Computed values

Task: estimate the DFT-r2SCAN result for a tetragonal Ca2F8LaNa(112) slab (space group I4/mmm).
Answer: surface energy 0.47 J m⁻²

Task: estimate the DFT-PBEsol result for a hexagonal AsCZr2(10-12) slab (space group P63/mmc).
Answer: surface energy 1.92 J m⁻²

Task: estimate the DFT-r2SCAN result for a cubic BH4Tl(110) slab (space group F-43m).
Answer: surface energy 0.18 J m⁻²

Task: estimate the DFT-r2SCAN result for a cubic AlOZr3(211) slab (space group Pm-3m).
Answer: surface energy 1.51 J m⁻²

Task: estimate the DFT-r2SCAN result for a hexagonal AgAsBa(10-12) slab (space group P63/mmc).
Answer: surface energy 0.64 J m⁻²

Task: estimate the r2SCAN+rVV10 result for a rhombohedral AgSb3(10-17) slab (space group R-3m) (remark: perhaps lowered by a distortion).
Answer: surface energy 0.56 J m⁻²

Task: estimate the r2SCAN+rVV10 result for the (211) surface of LiSm2GaO (space group P4/mmm).
Answer: surface energy 1.41 J m⁻²

Task: estimate the r2SCAN+rVV10 result for a monoclinic Bi2In5Te(001) slab (space group Cm).
Answer: surface energy 0.41 J m⁻²